Relaxed structures from a DFT study of the reaction H(g) + SiH2Cl* → SiH2* + HCl(g) (abstraction by a radical) at a surface Si atom on otherwise H-covered 4H-SiC(11-20)

They can include metastable forms and reference structures, such as a clean host or a free molecule. Learned potentials proposed many of the starting structures, and made any amorphous part.

A slab (C40ClH33Si41), relaxed in r2SCAN+rVV10 with the first 32 atoms held:
115
Lattice="10.6518 0 0 0 10.0684 0 0 0 27.5" pbc="T T F"
H 0.185 2.021 6
H 5.511 2.021 6
H 3.736 4.538 6
H 9.062 4.538 6
H 1.59 7.055 6
H 6.916 7.055 6
H 3.365 9.572 6
H 8.691 9.572 6
H 3.172 2.25 6.335
H 8.498 2.25 6.335
H 1.397 4.767 6.335
H 6.723 4.767 6.335
H 3.929 7.284 6.335
H 9.255 7.284 6.335
H 0.379 9.801 6.335
H 5.704 9.801 6.335
Si 2.663 0 7.217
Si 7.989 0 7.217
C 2.663 1.89 7.217
C 7.989 1.89 7.217
Si 0.888 2.517 7.217
Si 6.213 2.517 7.217
C 0.888 4.407 7.217
C 6.213 4.407 7.217
Si 4.438 5.034 7.217
Si 9.764 5.034 7.217
C 4.438 6.924 7.217
C 9.764 6.924 7.217
Si 0.888 7.551 7.217
Si 6.213 7.551 7.217
C 0.888 9.441 7.217
C 6.213 9.441 7.217
Si 5.316 0.004 8.738
Si 10.643 0.004 8.738
C -0.001 1.895 8.743
C 5.324 1.895 8.741
Si 3.555 2.521 8.74
Si 8.881 2.521 8.739
C 8.88 4.402 8.744
Si 1.785 5.038 8.739
Si 7.109 5.039 8.738
C 1.777 6.929 8.741
C 7.102 6.929 8.742
Si 3.546 7.554 8.738
Si 8.872 7.555 8.738
C 3.546 9.436 8.744
C 8.872 9.436 8.744
C 3.555 4.402 8.752
Si 2.658 0.003 10.278
Si 7.983 0.002 10.278
C 2.664 1.897 10.276
C 7.989 1.895 10.274
Si 0.891 2.52 10.279
Si 6.216 2.519 10.275
C 0.895 4.406 10.275
C 6.217 4.406 10.274
Si 4.444 5.038 10.29
Si 9.771 5.037 10.277
C 4.437 6.928 10.273
C 9.764 6.93 10.273
Si 0.885 7.554 10.276
Si 6.211 7.554 10.276
C 0.883 9.441 10.273
C 6.208 9.44 10.273
Si 5.318 0.002 11.81
Si 10.644 0.003 11.81
C 5.323 1.892 11.809
C 10.649 1.892 11.815
Si 3.555 2.521 11.813
Si 8.881 2.524 11.808
C 3.551 4.404 11.846
C 8.878 4.404 11.81
Si 1.78 5.039 11.814
Si 7.112 5.04 11.804
C 1.778 6.926 11.81
C 7.105 6.927 11.81
Si 3.546 7.558 11.804
Si 8.872 7.558 11.808
C 3.548 9.438 11.813
C 8.874 9.44 11.814
Si 2.654 0.006 13.337
Si 7.984 0.015 13.34
C 2.642 1.879 13.315
C 7.972 1.888 13.318
Si 0.89 2.525 13.339
Si 6.222 2.525 13.325
C 0.853 4.388 13.309
C 6.203 4.389 13.308
Si 9.762 5.05 13.336
C 4.458 6.935 13.311
C 9.779 6.921 13.315
Si 0.881 7.556 13.333
Si 6.212 7.561 13.332
C 0.909 9.418 13.311
C 6.239 9.424 13.312
Si 4.455 5.062 13.373
H 3.152 2.223 14.221
H 8.476 2.261 14.217
H 1.347 4.746 14.221
H 6.732 4.721 14.211
H 3.962 7.327 14.207
H 9.275 7.292 14.215
H 0.398 9.763 14.22
H 5.725 9.765 14.221
H 0.204 2.056 14.58
H 5.517 2.052 14.554
H 9.076 4.584 14.575
H 1.571 7.083 14.566
H 6.896 7.085 14.571
H 3.342 9.615 14.578
H 8.672 9.62 14.579
Si 3.806 4.53 15.613
H 2.574 3.739 15.868
H 4.938 3.824 16.265
Cl 3.577 6.3 16.674

A slab (C40ClH34Si41, net moment 1 μB), relaxed in r2SCAN+rVV10 with the first 32 atoms held:
116
Lattice="10.6518 0 0 0 10.0684 0 0 0 27.5" pbc="T T F"
H 0.185 2.021 6
H 5.511 2.021 6
H 3.736 4.538 6
H 9.062 4.538 6
H 1.59 7.055 6
H 6.916 7.055 6
H 3.365 9.572 6
H 8.691 9.572 6
H 3.172 2.25 6.335
H 8.498 2.25 6.335
H 1.397 4.767 6.335
H 6.723 4.767 6.335
H 3.929 7.284 6.335
H 9.255 7.284 6.335
H 0.379 9.801 6.335
H 5.704 9.801 6.335
Si 2.663 0 7.217
Si 7.989 0 7.217
C 2.663 1.89 7.217
C 7.989 1.89 7.217
Si 0.888 2.517 7.217
Si 6.213 2.517 7.217
C 0.888 4.407 7.217
C 6.213 4.407 7.217
Si 4.438 5.034 7.217
Si 9.764 5.034 7.217
C 4.438 6.924 7.217
C 9.764 6.924 7.217
Si 0.888 7.551 7.217
Si 6.213 7.551 7.217
C 0.888 9.441 7.217
C 6.213 9.441 7.217
Si 5.317 0.004 8.738
Si 10.643 0.004 8.739
C -0.001 1.895 8.743
C 5.324 1.895 8.741
Si 3.555 2.522 8.74
Si 8.881 2.521 8.738
C 8.88 4.402 8.744
Si 1.785 5.038 8.739
Si 7.109 5.039 8.738
C 1.777 6.929 8.742
C 7.102 6.929 8.742
Si 3.546 7.555 8.738
Si 8.872 7.556 8.738
C 3.546 9.436 8.745
C 8.872 9.436 8.744
C 3.555 4.402 8.752
Si 2.658 0.004 10.279
Si 7.984 0.003 10.278
C 2.664 1.897 10.277
C 7.989 1.895 10.273
Si 0.891 2.52 10.279
Si 6.216 2.519 10.275
C 0.894 4.406 10.273
C 6.216 4.406 10.274
Si 4.443 5.038 10.29
Si 9.77 5.038 10.277
C 4.437 6.929 10.272
C 9.764 6.93 10.273
Si 0.885 7.554 10.276
Si 6.211 7.554 10.276
C 0.884 9.441 10.274
C 6.209 9.44 10.273
Si 5.319 0.002 11.81
Si 10.644 0.002 11.811
C 5.323 1.892 11.809
C 10.651 1.892 11.815
Si 3.556 2.522 11.815
Si 8.882 2.524 11.808
C 3.55 4.404 11.845
C 8.876 4.405 11.81
Si 1.778 5.039 11.812
Si 7.11 5.039 11.806
C 1.778 6.926 11.811
C 7.106 6.927 11.81
Si 3.546 7.558 11.804
Si 8.872 7.558 11.808
C 3.548 9.439 11.814
C 8.875 9.44 11.815
Si 2.655 0.008 13.34
Si 7.985 0.015 13.34
C 2.643 1.883 13.321
C 7.975 1.888 13.316
Si 0.889 2.527 13.339
Si 6.223 2.522 13.325
C 0.849 4.389 13.304
C 6.2 4.387 13.312
Si 9.76 5.051 13.334
C 4.458 6.935 13.308
C 9.78 6.922 13.316
Si 0.882 7.556 13.334
Si 6.212 7.561 13.332
C 0.91 9.418 13.313
C 6.24 9.423 13.312
Si 4.451 5.062 13.375
H 3.156 2.227 14.228
H 8.478 2.261 14.216
H 1.342 4.749 14.214
H 6.731 4.72 14.215
H 3.965 7.331 14.205
H 9.275 7.294 14.215
H 0.397 9.764 14.221
H 5.726 9.763 14.221
H 5.527 2.035 14.551
H 0.202 2.059 14.58
H 9.074 4.585 14.575
H 1.575 7.08 14.568
H 6.899 7.084 14.568
H 3.345 9.616 14.58
H 8.672 9.62 14.58
Si 3.781 4.543 15.611
H 2.429 3.991 15.884
H 4.765 3.616 16.223
Cl 3.919 6.305 16.703
H 4.896 8.015 19.24

A slab (C40H33Si41, net moment 1 μB), relaxed in r2SCAN+rVV10 with the first 32 atoms held:
114
Lattice="10.6518 0 0 0 10.0684 0 0 0 27.5" pbc="T T F"
H 0.185 2.021 6
H 5.511 2.021 6
H 3.736 4.538 6
H 9.062 4.538 6
H 1.59 7.055 6
H 6.916 7.055 6
H 3.365 9.572 6
H 8.691 9.572 6
H 3.172 2.25 6.335
H 8.498 2.25 6.335
H 1.397 4.767 6.335
H 6.723 4.767 6.335
H 3.929 7.284 6.335
H 9.255 7.284 6.335
H 0.379 9.801 6.335
H 5.704 9.801 6.335
Si 2.663 0 7.217
Si 7.989 0 7.217
C 2.663 1.89 7.217
C 7.989 1.89 7.217
Si 0.888 2.517 7.217
Si 6.213 2.517 7.217
C 0.888 4.407 7.217
C 6.213 4.407 7.217
Si 4.438 5.034 7.217
Si 9.764 5.034 7.217
C 4.438 6.924 7.217
C 9.764 6.924 7.217
Si 0.888 7.551 7.217
Si 6.213 7.551 7.217
C 0.888 9.441 7.217
C 6.213 9.441 7.217
Si 5.316 0.004 8.738
Si 10.643 0.004 8.738
C 5.324 1.895 8.742
C 10.651 1.895 8.743
Si 3.555 2.522 8.739
Si 8.88 2.521 8.739
C 8.881 4.402 8.745
Si 1.785 5.038 8.74
Si 7.109 5.038 8.738
C 1.777 6.929 8.742
C 7.102 6.929 8.742
Si 3.546 7.554 8.738
Si 8.872 7.555 8.738
C 3.546 9.436 8.744
C 8.872 9.436 8.744
C 3.556 4.402 8.751
Si 2.658 0.004 10.278
Si 7.983 0.002 10.278
C 2.664 1.897 10.275
C 7.988 1.895 10.273
Si 0.891 2.519 10.278
Si 6.215 2.519 10.277
C 0.895 4.406 10.276
C 6.217 4.406 10.274
Si 4.443 5.037 10.29
Si 9.772 5.037 10.277
C 4.437 6.928 10.273
C 9.764 6.929 10.273
Si 0.885 7.554 10.277
Si 6.21 7.554 10.276
C 0.883 9.44 10.273
C 6.208 9.44 10.273
Si 5.318 0.003 11.811
Si 10.643 0.002 11.809
C 5.322 1.892 11.814
C 10.646 1.891 11.811
Si 3.553 2.521 11.815
Si 8.88 2.523 11.807
C 3.553 4.405 11.843
C 8.879 4.404 11.81
Si 1.782 5.038 11.816
Si 7.112 5.039 11.804
C 1.778 6.926 11.813
C 7.106 6.927 11.81
Si 3.546 7.559 11.804
Si 8.872 7.558 11.808
C 3.548 9.438 11.813
C 8.874 9.439 11.814
Si 2.652 0.007 13.335
Si 7.984 0.017 13.339
C 2.636 1.874 13.309
C 7.973 1.889 13.317
Si 0.888 2.52 13.335
Si 6.223 2.528 13.331
C 0.855 4.385 13.311
C 6.204 4.39 13.308
Si 9.764 5.048 13.336
C 4.459 6.938 13.313
C 9.779 6.919 13.316
Si 0.88 7.557 13.333
Si 6.214 7.562 13.332
C 0.907 9.418 13.31
C 6.24 9.424 13.312
Si 4.455 5.058 13.373
H 3.136 2.239 14.217
H 8.48 2.261 14.215
H 1.348 4.74 14.226
H 6.73 4.727 14.211
H 3.957 7.334 14.204
H 9.274 7.291 14.215
H 0.396 9.765 14.218
H 5.725 9.768 14.22
H 0.2 2.053 14.575
H 5.528 2.066 14.572
H 9.077 4.583 14.576
H 1.57 7.089 14.571
H 6.898 7.088 14.572
H 3.339 9.615 14.577
H 8.672 9.62 14.579
Si 3.736 4.471 15.535
H 2.662 5.325 16.12
H 4.915 4.503 16.45

A slab (C40ClH34Si41, net moment 1 μB), relaxed in r2SCAN+rVV10 with the first 32 atoms held:
116
Lattice="10.6518 0 0 0 10.0684 0 0 0 27.5" pbc="T T F"
H 0.185 2.021 6
H 5.511 2.021 6
H 3.736 4.538 6
H 9.062 4.538 6
H 1.59 7.055 6
H 6.916 7.055 6
H 3.365 9.572 6
H 8.691 9.572 6
H 3.172 2.25 6.335
H 8.498 2.25 6.335
H 1.397 4.767 6.335
H 6.723 4.767 6.335
H 3.929 7.284 6.335
H 9.255 7.284 6.335
H 0.379 9.801 6.335
H 5.704 9.801 6.335
Si 2.663 0 7.217
Si 7.989 0 7.217
C 2.663 1.89 7.217
C 7.989 1.89 7.217
Si 0.888 2.517 7.217
Si 6.213 2.517 7.217
C 0.888 4.407 7.217
C 6.213 4.407 7.217
Si 4.438 5.034 7.217
Si 9.764 5.034 7.217
C 4.438 6.924 7.217
C 9.764 6.924 7.217
Si 0.888 7.551 7.217
Si 6.213 7.551 7.217
C 0.888 9.441 7.217
C 6.213 9.441 7.217
Si 5.317 0.004 8.738
Si 10.643 0.004 8.738
C 5.324 1.895 8.742
C 10.651 1.895 8.743
Si 3.555 2.521 8.739
Si 8.88 2.521 8.739
C 8.881 4.402 8.745
Si 1.785 5.038 8.74
Si 7.109 5.039 8.738
C 1.777 6.929 8.742
C 7.102 6.929 8.742
Si 3.546 7.554 8.739
Si 8.872 7.556 8.738
C 3.546 9.436 8.744
C 8.872 9.436 8.744
C 3.555 4.402 8.75
Si 2.658 0.003 10.278
Si 7.983 0.003 10.278
C 2.664 1.896 10.274
C 7.988 1.895 10.274
Si 0.891 2.52 10.278
Si 6.215 2.519 10.277
C 0.894 4.406 10.276
C 6.217 4.406 10.274
Si 4.444 5.037 10.287
Si 9.77 5.038 10.278
C 4.438 6.928 10.275
C 9.765 6.93 10.273
Si 0.886 7.554 10.277
Si 6.211 7.555 10.276
C 0.883 9.441 10.273
C 6.208 9.441 10.273
Si 5.319 0.003 11.812
Si 10.642 0.004 11.808
C 5.322 1.892 11.813
C 10.648 1.893 11.813
Si 3.554 2.52 11.81
Si 8.88 2.525 11.808
C 3.549 4.403 11.838
C 8.878 4.405 11.812
Si 1.779 5.038 11.815
Si 7.11 5.04 11.806
C 1.779 6.926 11.814
C 7.105 6.928 11.808
Si 3.548 7.558 11.808
Si 8.872 7.559 11.807
C 3.549 9.437 11.814
C 8.873 9.44 11.814
Si 2.652 0.008 13.335
Si 7.985 0.017 13.34
C 2.64 1.878 13.309
C 7.972 1.89 13.318
Si 0.889 2.521 13.337
Si 6.222 2.528 13.331
C 0.856 4.385 13.314
C 6.2 4.39 13.308
Si 9.761 5.05 13.339
C 4.463 6.934 13.319
C 9.78 6.921 13.316
Si 0.878 7.561 13.332
Si 6.22 7.562 13.335
C 0.907 9.422 13.308
C 6.241 9.424 13.313
Si 4.452 5.054 13.364
H 3.157 2.222 14.209
H 8.477 2.262 14.217
H 6.718 4.729 14.215
H 1.341 4.754 14.228
H 3.965 7.332 14.213
H 9.274 7.293 14.214
H 0.396 9.768 14.216
H 5.728 9.764 14.223
H 0.202 2.051 14.576
H 5.526 2.066 14.571
H 9.075 4.588 14.58
H 1.57 7.101 14.57
H 6.916 7.087 14.564
H 3.337 9.617 14.578
H 8.678 9.624 14.576
Si 3.686 4.615 15.566
H 3.386 3.227 15.995
H 2.528 5.457 15.959
Cl 5.283 5.254 16.73
H 6.876 7.044 18.503

A slab (C40ClH34Si41, net moment 1 μB), relaxed in r2SCAN+rVV10 with the first 32 atoms held:
116
Lattice="10.6518 0 0 0 10.0684 0 0 0 27.5" pbc="T T F"
H 0.185 2.021 6
H 5.511 2.021 6
H 3.736 4.538 6
H 9.062 4.538 6
H 1.59 7.055 6
H 6.916 7.055 6
H 3.365 9.572 6
H 8.691 9.572 6
H 3.172 2.25 6.335
H 8.498 2.25 6.335
H 1.397 4.767 6.335
H 6.723 4.767 6.335
H 3.929 7.284 6.335
H 9.255 7.284 6.335
H 0.379 9.801 6.335
H 5.704 9.801 6.335
Si 2.663 0 7.217
Si 7.989 0 7.217
C 2.663 1.89 7.217
C 7.989 1.89 7.217
Si 0.888 2.517 7.217
Si 6.213 2.517 7.217
C 0.888 4.407 7.217
C 6.213 4.407 7.217
Si 4.438 5.034 7.217
Si 9.764 5.034 7.217
C 4.438 6.924 7.217
C 9.764 6.924 7.217
Si 0.888 7.551 7.217
Si 6.213 7.551 7.217
C 0.888 9.441 7.217
C 6.213 9.441 7.217
Si 5.317 0.004 8.738
Si 10.642 0.004 8.739
C -0.001 1.895 8.743
C 5.324 1.895 8.741
Si 3.555 2.521 8.74
Si 8.881 2.521 8.739
C 8.88 4.402 8.744
Si 1.785 5.038 8.739
Si 7.109 5.039 8.738
C 1.776 6.929 8.742
C 7.102 6.929 8.742
Si 3.546 7.555 8.738
Si 8.872 7.555 8.738
C 3.546 9.436 8.744
C 8.872 9.436 8.745
C 3.555 4.402 8.752
Si 2.658 0.004 10.278
Si 7.984 0.002 10.278
C 2.664 1.897 10.276
C 7.989 1.895 10.274
Si 0.891 2.52 10.279
Si 6.216 2.519 10.275
C 0.894 4.406 10.274
C 6.216 4.406 10.274
Si 4.444 5.038 10.29
Si 9.77 5.037 10.277
C 4.438 6.928 10.273
C 9.764 6.93 10.273
Si 0.885 7.554 10.276
Si 6.211 7.554 10.277
C 0.883 9.441 10.273
C 6.209 9.44 10.273
Si 5.319 0.002 11.81
Si 10.644 0.002 11.811
C 5.323 1.892 11.809
C 10.65 1.892 11.815
Si 3.555 2.521 11.814
Si 8.882 2.524 11.808
C 3.55 4.404 11.845
C 8.877 4.404 11.81
Si 1.779 5.039 11.813
Si 7.11 5.039 11.805
C 1.778 6.926 11.811
C 7.106 6.927 11.81
Si 3.546 7.558 11.804
Si 8.873 7.558 11.808
C 3.548 9.439 11.813
C 8.875 9.439 11.815
Si 2.655 0.007 13.337
Si 7.984 0.015 13.34
C 2.642 1.88 13.317
C 7.973 1.888 13.317
Si 0.89 2.525 13.34
Si 6.222 2.523 13.325
C 0.852 4.388 13.307
C 6.201 4.388 13.31
Si 9.761 5.05 13.335
C 4.458 6.935 13.31
C 9.779 6.921 13.316
Si 0.882 7.556 13.334
Si 6.212 7.561 13.333
C 0.91 9.418 13.313
C 6.239 9.423 13.312
Si 4.453 5.062 13.374
H 3.154 2.223 14.223
H 8.477 2.261 14.217
H 1.345 4.747 14.218
H 6.731 4.72 14.213
H 3.963 7.328 14.206
H 9.275 7.292 14.216
H 0.4 9.764 14.222
H 5.725 9.764 14.221
H 5.521 2.044 14.553
H 0.204 2.057 14.58
H 9.075 4.584 14.575
H 1.573 7.08 14.566
H 6.895 7.085 14.572
H 3.346 9.617 14.575
H 8.672 9.619 14.579
Si 3.79 4.528 15.61
H 2.507 3.823 15.86
H 4.87 3.73 16.243
Cl 3.694 6.297 16.694
H 2.997 7.773 19.604

A slab (C40ClH33Si41), relaxed in r2SCAN+rVV10 with the first 32 atoms held:
115
Lattice="10.6518 0 0 0 10.0684 0 0 0 27.5" pbc="T T F"
H 0.185 2.021 6
H 5.511 2.021 6
H 3.736 4.538 6
H 9.062 4.538 6
H 1.59 7.055 6
H 6.916 7.055 6
H 3.365 9.572 6
H 8.691 9.572 6
H 3.172 2.25 6.335
H 8.498 2.25 6.335
H 1.397 4.767 6.335
H 6.723 4.767 6.335
H 3.929 7.284 6.335
H 9.255 7.284 6.335
H 0.379 9.801 6.335
H 5.704 9.801 6.335
Si 2.663 0 7.217
Si 7.989 0 7.217
C 2.663 1.89 7.217
C 7.989 1.89 7.217
Si 0.888 2.517 7.217
Si 6.213 2.517 7.217
C 0.888 4.407 7.217
C 6.213 4.407 7.217
Si 4.438 5.034 7.217
Si 9.764 5.034 7.217
C 4.438 6.924 7.217
C 9.764 6.924 7.217
Si 0.888 7.551 7.217
Si 6.213 7.551 7.217
C 0.888 9.441 7.217
C 6.213 9.441 7.217
Si 5.316 0.004 8.738
Si 10.642 0.004 8.738
C 5.324 1.895 8.742
C 10.65 1.895 8.743
Si 3.555 2.521 8.739
Si 8.88 2.521 8.739
C 8.881 4.402 8.745
Si 1.785 5.038 8.74
Si 7.11 5.038 8.738
C 1.777 6.929 8.742
C 7.102 6.929 8.742
Si 3.546 7.554 8.739
Si 8.872 7.555 8.738
C 3.546 9.436 8.744
C 8.872 9.436 8.745
C 3.555 4.402 8.75
Si 2.658 0.003 10.277
Si 7.983 0.003 10.278
C 2.664 1.896 10.273
C 7.988 1.895 10.274
Si 0.89 2.52 10.278
Si 6.216 2.519 10.277
C 0.894 4.406 10.276
C 6.217 4.406 10.273
Si 4.444 5.037 10.287
Si 9.77 5.037 10.278
C 4.438 6.928 10.275
C 9.765 6.93 10.273
Si 0.885 7.554 10.277
Si 6.211 7.555 10.276
C 0.883 9.441 10.273
C 6.208 9.441 10.273
Si 5.319 0.003 11.811
Si 10.642 0.004 11.808
C 5.322 1.893 11.814
C 10.647 1.893 11.813
Si 3.554 2.52 11.81
Si 8.88 2.524 11.809
C 3.55 4.403 11.838
C 8.879 4.405 11.812
Si 1.781 5.039 11.815
Si 7.11 5.04 11.805
C 1.779 6.926 11.814
C 7.105 6.928 11.808
Si 3.547 7.558 11.808
Si 8.872 7.558 11.808
C 3.549 9.437 11.813
C 8.873 9.44 11.814
Si 2.652 0.008 13.333
Si 7.984 0.017 13.34
C 2.639 1.877 13.307
C 7.972 1.889 13.319
Si 0.89 2.52 13.337
Si 6.222 2.529 13.332
C 0.858 4.385 13.315
C 6.202 4.391 13.306
Si 9.762 5.049 13.339
C 4.462 6.933 13.319
C 9.779 6.92 13.316
Si 0.878 7.56 13.332
Si 6.218 7.562 13.334
C 0.907 9.42 13.309
C 6.239 9.425 13.312
Si 4.454 5.054 13.364
H 3.153 2.223 14.208
H 8.477 2.261 14.218
H 6.72 4.73 14.213
H 1.345 4.75 14.23
H 3.961 7.331 14.211
H 9.274 7.291 14.215
H 0.396 9.767 14.217
H 5.726 9.767 14.22
H 0.204 2.052 14.578
H 5.523 2.071 14.572
H 9.076 4.584 14.578
H 1.567 7.098 14.57
H 6.913 7.091 14.566
H 3.338 9.618 14.576
H 8.672 9.62 14.578
Si 3.702 4.617 15.572
H 3.319 3.243 15.982
H 2.606 5.529 15.987
Cl 5.348 5.135 16.727

A slab (C40ClH33Si41), relaxed in r2SCAN+rVV10 with the first 32 atoms held:
115
Lattice="10.6518 0 0 0 10.0684 0 0 0 25" pbc="T T F"
H 0.185 2.021 6
H 5.511 2.021 6
H 3.736 4.538 6
H 9.062 4.538 6
H 1.59 7.055 6
H 6.916 7.055 6
H 3.365 9.572 6
H 8.691 9.572 6
H 3.172 2.25 6.335
H 8.498 2.25 6.335
H 1.397 4.767 6.335
H 6.723 4.767 6.335
H 3.929 7.284 6.335
H 9.255 7.284 6.335
H 0.379 9.801 6.335
H 5.704 9.801 6.335
Si 2.663 0 7.217
Si 7.989 0 7.217
C 2.663 1.89 7.217
C 7.989 1.89 7.217
Si 0.888 2.517 7.217
Si 6.213 2.517 7.217
C 0.888 4.407 7.217
C 6.213 4.407 7.217
Si 4.438 5.034 7.217
Si 9.764 5.034 7.217
C 4.438 6.924 7.217
C 9.764 6.924 7.217
Si 0.888 7.551 7.217
Si 6.213 7.551 7.217
C 0.888 9.441 7.217
C 6.213 9.441 7.217
Si 5.316 0.004 8.738
Si 10.643 0.004 8.738
C -0.001 1.895 8.743
C 5.324 1.895 8.741
Si 3.555 2.521 8.74
Si 8.881 2.521 8.739
C 8.88 4.402 8.744
Si 1.785 5.038 8.739
Si 7.109 5.039 8.738
C 1.777 6.929 8.741
C 7.102 6.929 8.742
Si 3.546 7.554 8.738
Si 8.872 7.555 8.738
C 3.546 9.436 8.744
C 8.872 9.436 8.744
C 3.555 4.402 8.752
Si 2.658 0.003 10.278
Si 7.983 0.003 10.278
C 2.664 1.897 10.276
C 7.989 1.895 10.274
Si 0.891 2.52 10.279
Si 6.216 2.519 10.275
C 0.895 4.406 10.275
C 6.217 4.406 10.274
Si 4.444 5.038 10.291
Si 9.771 5.037 10.277
C 4.437 6.928 10.273
C 9.764 6.93 10.273
Si 0.885 7.554 10.276
Si 6.211 7.554 10.276
C 0.883 9.441 10.273
C 6.208 9.44 10.273
Si 5.318 0.002 11.81
Si 10.644 0.003 11.81
C 5.323 1.892 11.809
C 10.649 1.892 11.815
Si 3.555 2.521 11.813
Si 8.881 2.524 11.808
C 3.551 4.404 11.846
C 8.878 4.404 11.81
Si 1.78 5.039 11.814
Si 7.112 5.04 11.804
C 1.778 6.926 11.81
C 7.105 6.927 11.81
Si 3.546 7.558 11.804
Si 8.872 7.558 11.808
C 3.548 9.438 11.813
C 8.874 9.44 11.815
Si 2.654 0.006 13.337
Si 7.984 0.015 13.34
C 2.642 1.879 13.315
C 7.972 1.888 13.318
Si 0.89 2.525 13.339
Si 6.222 2.525 13.325
C 0.853 4.388 13.309
C 6.203 4.389 13.308
Si 9.762 5.05 13.336
C 4.458 6.935 13.311
C 9.779 6.921 13.316
Si 0.881 7.556 13.333
Si 6.212 7.561 13.332
C 0.909 9.418 13.311
C 6.239 9.424 13.312
Si 4.455 5.062 13.373
H 3.152 2.223 14.221
H 8.477 2.261 14.217
H 1.347 4.747 14.221
H 6.732 4.721 14.211
H 3.962 7.328 14.207
H 9.275 7.292 14.215
H 0.398 9.764 14.22
H 5.725 9.765 14.221
H 0.204 2.056 14.58
H 5.517 2.052 14.554
H 9.076 4.584 14.575
H 1.571 7.083 14.566
H 6.896 7.085 14.571
H 3.342 9.615 14.578
H 8.672 9.62 14.579
Si 3.806 4.53 15.613
H 2.574 3.739 15.868
H 4.938 3.824 16.265
Cl 3.578 6.3 16.674

A slab (C40H33Si41, net moment 1 μB), relaxed in r2SCAN+rVV10 with the first 32 atoms held:
114
Lattice="10.6518 0 0 0 10.0684 0 0 0 25" pbc="T T F"
H 0.185 2.021 6
H 5.511 2.021 6
H 3.736 4.538 6
H 9.062 4.538 6
H 1.59 7.055 6
H 6.916 7.055 6
H 3.365 9.572 6
H 8.691 9.572 6
H 3.172 2.25 6.335
H 8.498 2.25 6.335
H 1.397 4.767 6.335
H 6.723 4.767 6.335
H 3.929 7.284 6.335
H 9.255 7.284 6.335
H 0.379 9.801 6.335
H 5.704 9.801 6.335
Si 2.663 0 7.217
Si 7.989 0 7.217
C 2.663 1.89 7.217
C 7.989 1.89 7.217
Si 0.888 2.517 7.217
Si 6.213 2.517 7.217
C 0.888 4.407 7.217
C 6.213 4.407 7.217
Si 4.438 5.034 7.217
Si 9.764 5.034 7.217
C 4.438 6.924 7.217
C 9.764 6.924 7.217
Si 0.888 7.551 7.217
Si 6.213 7.551 7.217
C 0.888 9.441 7.217
C 6.213 9.441 7.217
Si 5.316 0.004 8.738
Si 10.643 0.004 8.738
C 5.324 1.895 8.742
C 10.651 1.895 8.743
Si 3.555 2.522 8.739
Si 8.88 2.521 8.739
C 8.881 4.402 8.745
Si 1.785 5.038 8.74
Si 7.109 5.038 8.738
C 1.777 6.929 8.742
C 7.102 6.929 8.742
Si 3.546 7.554 8.738
Si 8.872 7.555 8.738
C 3.546 9.436 8.744
C 8.872 9.436 8.744
C 3.556 4.402 8.751
Si 2.658 0.004 10.278
Si 7.983 0.002 10.278
C 2.664 1.897 10.275
C 7.988 1.895 10.273
Si 0.891 2.519 10.278
Si 6.215 2.519 10.277
C 0.895 4.406 10.276
C 6.217 4.406 10.274
Si 4.443 5.037 10.29
Si 9.772 5.037 10.277
C 4.437 6.928 10.273
C 9.764 6.929 10.273
Si 0.885 7.554 10.277
Si 6.21 7.554 10.276
C 0.883 9.44 10.273
C 6.208 9.44 10.273
Si 5.318 0.003 11.811
Si 10.643 0.002 11.809
C 5.322 1.892 11.814
C 10.646 1.891 11.811
Si 3.553 2.521 11.815
Si 8.88 2.523 11.807
C 3.553 4.405 11.843
C 8.879 4.404 11.81
Si 1.782 5.038 11.816
Si 7.112 5.039 11.804
C 1.778 6.926 11.813
C 7.106 6.927 11.81
Si 3.546 7.559 11.804
Si 8.873 7.558 11.808
C 3.548 9.438 11.813
C 8.874 9.439 11.814
Si 2.652 0.007 13.335
Si 7.984 0.017 13.339
C 2.636 1.874 13.309
C 7.973 1.889 13.317
Si 0.888 2.52 13.335
Si 6.223 2.528 13.331
C 0.855 4.385 13.311
C 6.204 4.39 13.308
Si 9.764 5.048 13.336
C 4.459 6.938 13.313
C 9.779 6.919 13.316
Si 0.88 7.557 13.334
Si 6.214 7.562 13.332
C 0.907 9.418 13.31
C 6.24 9.424 13.312
Si 4.455 5.058 13.373
H 3.136 2.239 14.217
H 8.48 2.261 14.215
H 1.348 4.74 14.226
H 6.731 4.727 14.211
H 3.957 7.334 14.204
H 9.274 7.291 14.215
H 0.396 9.765 14.218
H 5.725 9.768 14.22
H 0.2 2.053 14.575
H 5.528 2.066 14.572
H 9.077 4.583 14.576
H 1.57 7.089 14.571
H 6.898 7.088 14.572
H 3.339 9.615 14.577
H 8.672 9.62 14.579
Si 3.737 4.47 15.535
H 2.66 5.322 16.119
H 4.915 4.507 16.45
